tin disulfide (SnS2) (space group P4_2/nmc) was studied in r²SCAN+rVV10, where its energy of formation equals -0.41 eV/atom. In experiments on SnS2 (hexagonal, P-3m1), the formation enthalpy is -153.6 kJ/mol (298.15 K).

Within r²SCAN+rVV10, SnAu2Pd5 (space group I4/mmm) is found to have an energy of formation of -0.34 eV/atom.

Within r2SCAN meta-GGA, FeMnSi2 (space group P2_1) is found to have an energy of formation of -0.29 eV/atom.

Within r2SCAN meta-GGA, Re4Hf9As (space group P6_3/mmc) is found to have an energy of formation of -0.46 eV/atom.